When monoclinic MnSbSe4 (space group C2/m, No. 12) is calculated with r2SCAN+rVV10, the Mn 3d PDOS per atom integrated over occupied states is 5.4, the centre of gravity of the occupied Mn 3d states with respect to the Fermi energy is -3.61 eV, the Sb 5s PDOS per atom integrated over occupied states is 1.7, the centre of gravity of the occupied Sb 5s states with respect to the Fermi energy is -9.53 eV, the Sb 5p PDOS per atom integrated over occupied states is 2.5 and the Se 4p PDOS per atom integrated over occupied states is 4.4.

We ran r2SCAN+rVV10 on C6H8KN5O2 (space group C2/c) and found that its N 2p PDOS per atom integrated over occupied states is 3.4, its centroid of the occupied N 2p PDOS (E_VBM = 0) is -3.20 eV, its H 1s PDOS per atom integrated over occupied states is 0.5 and its centroid of the occupied H 1s PDOS (E_VBM = 0) is -5.48 eV.

We ran DFT (r2SCAN) on tetragonal Ti3Ru2Pt (space group P4/mmm, No. 123) and found that its Ti 3d PDOS per atom integrated over occupied states is 2.8, its centre of gravity of the occupied Ti 3d states with respect to the Fermi energy is -2.95 eV, its Ru 4d PDOS per atom integrated over occupied states is 7.4, its centre of gravity of the occupied Ru 4d states with respect to the Fermi energy is -3.32 eV, its Pt 5d PDOS per atom integrated over occupied states is 8.9 and its centre of gravity of the occupied Pt 5d states with respect to the Fermi energy is -4.60 eV.

We ran DFT (r2SCAN) on Fe2As3Te (space group Pm) and found that its Te 5s PDOS per atom integrated over occupied states is 1.8, its centre of gravity of the occupied Te 5s states with respect to the Fermi energy is -12.20 eV, its Te 5p PDOS per atom integrated over occupied states is 4.0 and its centre of gravity of the occupied Te 5p states with respect to the Fermi energy is -4.21 eV.